formula & space group & system & method & remark & ΔE$_f$ [eV atom⁻¹] & lab value \\
\hline
GeSc$_2$TeS$_3$ & Imm2, no. 44 & - & DFT (PBE) & doubtful: it includes the strain energy of another functional's geometry & -1.10 & - \\
CdZnMo$_2$O$_8$ & P2, no. 3 & - & MS2 & doubtful: it includes the strain energy of another functional's geometry & -1.72 & - \\
MgZnO$_2$ & P3m1, no. 156 & - & r2SCAN meta-GGA & doubtful: it includes the strain energy of another functional's geometry & -2.30 & - \\
HfPtSi & Pnma & - & r2SCAN meta-GGA & doubtful: it includes the strain energy of another functional's geometry & -1.16 & - \\
Sn$_2$Si$_4$C$_5$Ge & Pm, no. 6 & - & DFT (PBE) & - & 0.29 & - \\
InAlAsN & P3m1, no. 156 & - & DFT-LDA & doubtful: it includes the strain energy of another functional's geometry & -0.23 & - \\
Na$_3$YIn$_2$S$_6$ & C2/m, no. 12 & - & r2SCAN meta-GGA & - & -1.44 & - \\
Ta$_3$CN$_2$ & Amm2, no. 38 & - & DFT (PBEsol) & doubtful: it includes the strain energy of another functional's geometry & -1.02 & - \\
B1 LaAs & - & - & DFT (PBEsol) & - & -1.54 & formation enthalpy -73 kcal/mol (NaCl structure) \\
BeGeAs$_2$ & P3m1, no. 156 & - & PET-MAD-S 1.6 (machine-learned potential) & - & -0.17 & - \\
HfCoNiSi$_2$ & I$\bar{4}$m2, no. 119 & - & RPBE & doubtful: it includes the strain energy of another functional's geometry & -0.70 & - \\
SnPtS$_4$ & P2/m, no. 10 & ultrathin sheet, 1-layer slab & rev-vdW-DF2 & - & -0.43 & - \\